Computed values

According to r2SCAN, a H$_\text{i}$-Cl$_\text{C}$ pair in 4H-SiC (4H host, defect of charge 0 at the C site having 4 Si atoms between 1.88 and 1.90 Å away) (remark: such values missed their lab check) has an initial-state C 1s binding-energy shift from the perfect crystal (one atom 1.9 Å from the defect's centre, the lower in value of 2 sorts there) of 0.01 eV, an initial-state C 1s binding-energy shift from the perfect crystal (mean over 2 atoms 1.9 Å from the defect's centre, the higher in value of 2 sorts there) of 0.09 eV, an initial-state C 1s binding-energy shift from the perfect crystal (one atom 3.6 Å from the defect's centre, the lower in value of 2 sorts there) of -0.14 eV, an initial-state C 1s binding-energy shift from the perfect crystal (mean over 2 atoms 3.6 Å from the defect's centre, the higher in value of 2 sorts there) of -0.07 eV, an initial-state C 1s binding-energy shift from the perfect crystal (mean over 4 atoms 3.7 Å from the defect's centre) of 0.40 eV and an initial-state C 1s binding-energy shift from the perfect crystal (one atom 4.8 Å from the defect's centre) of 0.42 eV.